According to r2SCAN meta-GGA, Al3PtNi2 [P-3m1] has an unscreened Drude plasma frequency ħω_p of 6.68 eV, a lowest bare plasma energy over all polarisations of 6.57 eV, a lowest bulk plasmon energy of 19.92 eV, a solar absorptance of an opaque sample of 36 %, a visible transmittance T_vis at a film thickness of 10 nm of 43 % and a width of the photon-energy range with hyperbolic dispersion of 0.00 eV.